According to PBEsol, Y₂Fe₂O₃S₃ (P4̄m2, #115) has a net magnetization of 0.43 μB/atom.